[r²SCAN] Y₂RuIn₃ in P6₃/mmc: electrons per atom (filled shells, In 5p) = 2.3, band centre from the Fermi level (filled shells, In 5p) = -2.89 eV